Simulation summary

Calculations on the (11-20) surface of WC-type molybdenum mononitride (4.3 Å film) with PET-OMAD-S (machine-learned potential) yield a surface energy of 2.31 J/m2.

With DFT-PBEsol, we obtain for the (001) surface of alpha-lead(II) fluoride (3.8 Å film) a surface energy of 0.19 J/m2.

Calculations on the (100) surface of C6Ti5W [C2/m] (6.4 Å film) with DFT (LDA) yield a surface energy of 2.06 J/m2.

Calculations on the (110) surface of rock-salt rubidium hydride [Fm-3m] (12.6 Å film) with DFT-PBE (remark: doubtful: it includes the strain energy of another functional's geometry) yield a surface energy of 0.25 J/m2.

Calculations on the (010) surface of Ga4AlAs5 [Cm] (8.2 Å film) with DFT-PBE yield a surface energy of 0.58 J/m2.

With DFT-PBEsol, we obtain for the (100) surface of As2MgO6 [P42/mnm] (4.5 Å film) a surface energy of 0.63 J/m2.

With EAM (force field), we obtain for the (111) surface of Au (gold) [Fm-3m] (21.6 Å film) a surface energy of 0.79 J/m2. Measurements on Au (fcc, Fm-3m) find a mean surface energy of 1.4 J/m².

With DFT-r2SCAN, we obtain for the (10-10) surface of Lu4IrCuZn2 [R-3m] (6.9 Å film) a surface energy of 1.49 J/m2.